Calculated properties

Q: What does GGA-PBE give for Ta2ZnPb (Pmmm)?
A: The lowest Γ-point phonon frequency excluding acoustic modes (imaginary reported as negative) is -55.18 cm-1.

Task: estimate the GGA-PBEsol result for Ca6SnGeO2 (P4/mmm).
Answer: lowest Γ-point phonon frequency excluding acoustic modes (imaginary reported as negative) 53.35 cm-1

Q: What does GFN1-xTB (tight binding) give for 1T-niobium diselenide ((0001) in-plane biaxial strain of -1%)?
A: The lowest Γ-point phonon frequency excluding acoustic modes (imaginary reported as negative) is 107.3 cm-1.

Task: estimate the GFN1-xTB (tight binding) result for Al1 B5 P6 (Cm, No. 8).
Answer: lowest Γ-point phonon frequency excluding acoustic modes (imaginary reported as negative) 154.2 cm-1

Q: What does rVV10 give for SnCdSeTe (R3m)?
A: The lowest Γ-point phonon frequency excluding acoustic modes (imaginary reported as negative) is 46.07 cm-1.

Task: estimate the MACE-MPA-0 (machine-learned potential) result for VGeSi (P4mm).
Answer: lowest Γ-point phonon frequency excluding acoustic modes (imaginary reported as negative) 81.37 cm-1

Q: What does GGA-PBEsol give for Ag1 Al1 Co1 Ti1 (P4mm, No. 99) ((001) in-plane biaxial strain of -1.2%)?
A: The lowest Γ-point phonon frequency excluding acoustic modes (imaginary reported as negative) is 102.1 cm-1.

Q: What does PET-OMat-S (machine-learned potential) give for HfTiN2 (P4/mmm) (at 6 GPa)?
A: The lowest Γ-point phonon frequency excluding acoustic modes (imaginary reported as negative) is 197.5 cm-1.

Q: What does r²SCAN give for Al2 N1 P1 (P3m1, No. 156)?
A: The lowest Γ-point phonon frequency excluding acoustic modes (imaginary reported as negative) is 159.2 cm-1.

Q: What does GGA-PBEsol give for LaYO$_3$ (lanthanum yttrium oxide) (P-3m1, No. 164)?
A: The lowest Γ-point phonon frequency excluding acoustic modes (imaginary reported as negative) is 71.49 cm-1.

Task: estimate the PET-OMat-S+D3(BJ) (machine-learned potential) result for zincblende gallium antimonide ((110) in-plane biaxial strain of +1.5%).
Answer: lowest Γ-point phonon frequency excluding acoustic modes (imaginary reported as negative) 214.1 cm-1

Q: What does PET-OMat-S (machine-learned potential) give for HgZnTe2 (P-4m2) (+3% biaxial strain in the (110) plane, other dimensions held)?
A: The lowest Γ-point phonon frequency excluding acoustic modes (imaginary reported as negative) is 33.12 cm-1.